DFT results

According to r²SCAN, ullmannite-type PdSbS in P213 has a superconducting temperature at other mu star (0.10) of 0.00 K and a superconducting temperature at other mu star (0.16) of 0.00 K.
At the r²SCAN level, monoclinic IrSb₂ in No. 14 (600 K) shows a lattice thermal conductivity of 8.8 W/(m K), an isotopically pure lattice thermal conductivity of 8.8 W/(m K), a lattice thermal conductivity in 100 nm grains of 5.3 W/(m K), a lattice thermal diffusivity of 4.8 mm²/s, an isochoric heat capacity of 1.83 MJ/(m³ K) and a heat capacity weighted anharmonic linewidth percent of frequency of 0.55.